Calculated properties

YHBr2 (space group P63/mmc, hexagonal), biaxially strained by -2.4% in the (0001) plane
functional: MN15-L
calculated lowest direct bandgap: 4.473 eV